Computed values

* LuScPd (C2/m), species: H2 O2: r2SCAN energy release (−ΔE) on reactive uptake of H2 2.14 eV per molecule, first-step gravimetric H2 capacity 0.31 %, energy release (−ΔE) on reactive uptake of O2 12.79 eV per molecule, first-step gravimetric O2 capacity 1.6 %
* pyrochlore Ir2La2O7, species: H2: r2SCAN energy release (−ΔE) on reactive uptake of H2 2.04 eV per molecule, first-step gravimetric H2 capacity 0.20 %
* Os2IrO6 (#136), species: H2: r2SCAN energy release (−ΔE) on reactive uptake of H2 1.60 eV per molecule, first-step gravimetric H2 capacity 0.68 %